First-principles data

[RPBE//r2SCAN+rVV10] SiO2(101) surface (α-cristobalite) bearing 4.9 OH/nm² as single silanols, reaction O-V(NEtMe)3* + H2O → O-V(NEtMe)2(OH)* + HNEtMe (co-reactant's ligand exchange; following O-H* + V(NEtMe)4 → O-V(NEtMe)3* + HNEtMe; the grafted V is bonded to one O of the surface), 1.63 nm² cell (remark: not checked against measurements): E_ads of the unreacted molecule (negative = bound) = -0.22 eV, energy of the separated products relative to the separated reactants = -0.54 eV, ΔE_rxn from the separated reactants to the separated products, at the most favourable site found = -0.95 eV, reaction energy from separated reactants to adsorbed products, before desorption = -0.01 eV, energy needed to release the adsorbed product into the gas phase = -0.52 eV
[HSE06] self-trapped holes (a peroxide at charge +2) in amorphous In-Zn oxide (In:Zn = 5:1) (remark: a learned potential made the glass; not checked against measurements, and a related check on crystals missed): SD of ε(+2/0) over sites at the valence band top = 0.26 eV, inter-site SD of the +2/0 charge transition level (CTL) with respect to E_VBM, for sites at the top of the VB = 0.28 eV
[r2SCAN molecular dynamics] Cl-Si(100)(2×1) with one Si-Cl bond on each dimer atom, one impact of a neutral 50 eV Xe atom, incident along the normal, on a line that passes 1.91 Å from Si 1.2 Å below the top and 0.14 Å from Si 2.5 Å below the top, slab at 0 K, at the moment of the greatest force on the projectile (remark: the slab is thin for this impact; one trajectory, not a mean): projectile depth below the topmost host atom (negative if above) = 0.93 Å
[r2SCAN with HSE06 band edges] normal spinel Al2MgO4, Zr substituting for Al (remark: less sure for a partly filled d or f shell; the host's gap may be too narrow; this method missed its lab check): ε(+/0) − E_v = 5.80 eV, E_c − ε(+/0) = 1.38 eV, ε(0/-) − E_v = 6.68 eV, E_c − ε(0/-) = 0.50 eV
[HISS] hydrogen interstitial (H_i) in amorphous In-Si oxide with In:Si = 5:1, mean over samples, Fermi level at the conduction band minimum, against ½H2 (remark: a learned potential made the glass; not checked against measurements): defect formation energy at the lowest-energy site, q = +1 = -1.06 eV, formation energy E_f at the most favorable site for charge -1, with the -1 state restricted to the hydride = 0.27 eV
[TASK] Al2O3/GaN(0001) with Ca_Ga near the interface, 3.3 Å into the GaN from interface 1, the Ga face, (0001), of GaN against Al2O3 (remark: one site in one model; involves a charge at which the stack's own anions bond to each other; the same calculation in HSE06 missed its lab check): ε(+1/-1) − E_VBM, GaN = 0.13 eV
[RPBE//r2SCAN+rVV10] (11-20) surface of α-AlF3, reaction Al(PMe3)* + PMe3(g) → Al(PMe3)2* at a top Al atom (originally bonded to 5 F), 1.39 nm² cell (remark: not checked against measurements; a state may be metastable): reaction energy of ligand uptake = 1.76 eV
[rev-vdW-DF2] gaseous Hf(C14H18)2, from the crystal with space group C2221, 8 formula units per primitive cell: permanent dipole moment = 0.00 D, average Hf–C bond length = 2.496 Å
[r²SCAN] a-InGaO (In:Ga = 1:2), O atom (bonded to 3 Ga; 3.55 Å from the defect) at interstitial H (charge -1; as a hydroxyl; nearest metals Ga at 2.4 Å, In at 2.7 Å, Ga at 2.8 Å, Ga at 3.1 Å and Ga at 3.2 Å) (remark: such values missed their lab check; a learned potential made the glass; metals trap two of the electrons, and in HSE06 such forms are almost never as stable as charge +1; includes a lasting rearrangement of the glass): ¹⁷O C_Q = 6.44 MHz, asymmetry η_Q of the quadrupole coupling tensor = 0.26
[r2SCAN+rVV10] clean GaP(001)-2×4 with mixed dimers, reaction H2O(g) → OH* + H* (dissociative adsorption; OH goes to the Ga atom and H to the P atom) at the two atoms of one dimer (bare Ga and bare P), 2.36 nm² cell (remark: its k-points omit Γ, so the gap may be too wide): pre-reaction HOMO level of the slab relative to E_vac = -4.89 eV, slab LUMO energy relative to vacuum before the reaction step = -3.41 eV
[HSE06 ΔSCF on r2SCAN+rVV10 geometries] bare monoclinic ZrO2(-111), F atom (bonded to C, and to Zr of the surface; F-C 1.44 Å, F-surface Zr 2.56 Å; one of 2 alike) of intact adsorbed hexafluorobutadiene, coverage 0.75 per nm² (remark: not checked against measurements; at best metastable, as a reacted form is lower): F 1s CLS relative to gas-phase C4F6 (F bonded to C, averaged over 2 atoms) = -2.51 eV
[binary-encounter-Bethe (BEB) theory on G0W0 levels//ωB97X-D3(BJ)] gaseous CrO2(OH), name: hydroxodioxochromium (remark: not checked against measurements): ⟨σ_ion v⟩ for Maxwellian electrons at kT_e = 2 eV = 8.4e-17 m³/s, ⟨σ_ion v⟩ for Maxwellian electrons at kT_e = 3 eV = 9.3e-16 m³/s, ⟨σ_ion v⟩ for Maxwellian electrons at kT_e = 5 eV = 7.6e-15 m³/s, ⟨σ_ion v⟩ for Maxwellian electrons at kT_e = 10 eV = 4.6e-14 m³/s
[r²SCAN] interstitial W in amorphous Zr2Al2O7, charge +4, mean over cells' lowest sites (remark: this method missed its lab check; a learned potential made the glass): d_NN of W = 1.94 Å
[r²SCAN] Ga at the coincidence interface of Cu(111) with Ta-terminated trigonal Ta2N(0001), substituting on the most open Cu site, one solute atom per 0.72 nm², matched at 13:9 surface cells, rotated by 13.9°, Ta2N strained by -1.2% and -1.2% (remark: not checked against measurements; an idealized interface, with no sites tried inside the Ta2N): solute binding energy relative to a substitutional site in bulk Cu, negative if bound = -0.10 eV
[r2SCAN on HSE06 geometries] HfSiO4 [I41/amd], F on O's site next to P on Si's site, charge -1, spin 1/2, about C1 symmetry, nucleus: F with 2 Hf at 2.06 to 2.21 Å and 1 O at 2.36 Å, part of the defect, 2.65 Å from the atom with the most spin (remark: this charge is never the stable one; in a test radical the isotropic part was over 25% off the all-electron value): isotropic ¹⁹F hyperfine coupling constant = 200 MHz, anisotropic hf coupling A_aniso of ¹⁹F (A∥ = A_iso + 2A_aniso) = 19.5 MHz
[r2SCAN+rVV10//rev-vdW-DF2] reaction Pt(CH3)3(Cp)* → Pt(CH3)2(Cp)* + CH3* on Pt(111) (remark: the same calculation in rev-vdW-DF2 missed its lab check): activation energy (E_a) relative to the adsorbed reactant state = 1.33 eV, apparent activation barrier, referenced to the gas-phase reactant = -0.33 eV